First-principles data

Zr₂Ir₂CoNiAl₂ (space group P4̄m2), copper-for-nickel substitution, 1 in every 4 substituted by optB88-vdW (remark: doubtful) => total spin magnetic moment of the cell 4.435 μB
gallium antimonide (GaSb), tantalum-for-gallium substitution, 12.5% Ta doping by GGA-PBEsol (remark: doubtful: the moment doesn't fit the electron count, so bands are partly filled on this k-mesh) => total spin magnetic moment of the cell 1.718 μB, largest single-site spin moment (m_max) 0.860 μB
B-type yttria, strontium-for-yttrium substitution (site 2 of 3), 1 in every 12 substituted by GGA-PBEsol => total spin magnetic moment of the cell 0.985 μB, largest single-site spin moment (m_max) 0.181 μB
MgBi₂O₆ (space group P4₂/mnm), iron-for-bismuth substitution, 1 in every 8 substituted by GGA-PBEsol => total spin magnetic moment of the cell 3.074 μB, largest single-site spin moment (m_max) 2.147 μB
AgZrPO₅ (space group C2/c), germanium-for-phosphorus substitution, 1 in every 4 substituted by AM05 => total spin magnetic moment of the cell 0.998 μB, largest single-site spin moment (m_max) 0.359 μB
NiAs-type magnesium telluride, titanium-for-magnesium substitution, 1 in every 36 substituted by SCAN+rVV10 => total spin magnetic moment of the cell 2 μB, largest single-site spin moment (m_max) 1.505 μB
Ni₅AlSe₂, neutral antisite nickel on the aluminum sublattice in a sheet, 32 atoms per supercell by GGA-PBEsol (remark: doubtful) => total spin magnetic moment of the cell 3.147 μB
In₂Al₂P₃As (space group Fmm2), tin-for-arsenic substitution, 1 in every 4 substituted by r²SCAN => total spin magnetic moment of the cell 0.926 μB, largest single-site spin moment (m_max) 0.146 μB
MgZn₃W₄O₁₆ (space group P2), nitrogen-for-oxygen substitution (site 8 of 8), 1 in every 32 substituted by GGA-PBEsol => total spin magnetic moment of the cell 1 μB, largest single-site spin moment (m_max) 0.527 μB
TiCrAs (space group P6̄2m), aluminum-for-arsenic substitution (next to 6 Cr and 3 Ti), 1 in every 9 substituted by DFT-LDA (remark: doubtful) => total spin magnetic moment of the cell 0.000 μB
Cd2Zn2SeTe3 (space group P3m1), Sb substituting for Te (site 2 of 3), 1 in 12 by DFT-LDA (remark: doubtful: the moment doesn't fit the electron count, so bands are partly filled on this k-mesh) => total spin magnetic moment of the cell 0.620 μB, largest single-site spin moment (m_max) 0.276 μB
ScNbO4 (space group Pnc2), Ge substituting for Nb, 1 in 8 by DFT-LDA => total spin magnetic moment of the cell 1 μB, largest single-site spin moment (m_max) 0.226 μB
Ca₃Mg₂Cu₂P₄ (space group P3̄m1), neutral vacant phosphorus site (7-fold site), 33 atoms per supercell by HSE (remark: doubtful) => total spin magnetic moment of the cell 0.500 μB, largest single-site spin moment (m_max) 0.016 μB
YInAl₂N₄ (space group I4̄), neutral vacant nitrogen site, 40 atoms per supercell by r2SCAN+rVV10 => total spin magnetic moment of the cell 1 μB, largest single-site spin moment (m_max) 0.056 μB
CsNaPbF₆ (space group P312), neutral fluorine interstitial, 27 atoms per supercell by GGA-PBEsol => total spin magnetic moment of the cell 1 μB, largest single-site spin moment (m_max) 0.479 μB
Ba2Ca2PBiO (space group I4mm), neutral P vacancy, 35-atom cell by HSE (remark: doubtful) => total spin magnetic moment of the cell 0.500 μB, largest single-site spin moment (m_max) 0.016 μB